Crystal, Case, Functional, Remark, "Integrated IR absorption intensity per cell, polarised along the surface normal [km/mol]"
alpha-cristobalite SiO₂ (101) surface carrying 4.9 × 10¹⁴ single silanols/cm², "band of the Si-O stretch of OH bonded to Hf and Si (one mode per cell) at the reacting site before the step O-Hf(NEtMe)(OH)2* + H2O → O-Hf(OH)3* + HNEtMe (earlier: Hf(NEtMe)4 binds at O-H and loses NEtMe as HNEtMe, then H2O replaces the grafted group's NEtMe with OH, releasing HNEtMe (twice)), computational cell 1.6 nm² in area", DFT-PBEsol, not checked against measurements, 70